Ti<sub>3</sub>LiO<sub>6</sub> (R3) by AM05 => electronic density of states near the Fermi level (within about 0.4 eV) 0.462 states/eV per atom, spin polarisation near the Fermi level 25.81 %, largest local magnetic moment (spin contribution) 0.371 Bohr magnetons
Zr<sub>3</sub>S<sub>4</sub>Se<sub>2</sub> (P-3m1), selenium-site bromine (Br<sub>Se</sub>), 1 in 14 by HSE06+D3(BJ) => calculated maximum gap around the Fermi energy 1.209 eV, calculated energy gap between occupied and unoccupied states 0.000 eV
Ni<sub>6</sub>Fe<sub>6</sub>Co<sub>3</sub>Mn (I4mm) by PBEsol+DMFT => long-time d-shell moment in the paramagnet (maximum over sites) 3.115 Bohr magnetons, largest instantaneous d-shell magnetic moment 3.402 Bohr magnetons
PdNiSb (F-43m), Si substituting for Sb, 1 in 8 by TPSS => electronic density of states near the Fermi level (within about 0.4 eV) 0.665 states/eV per atom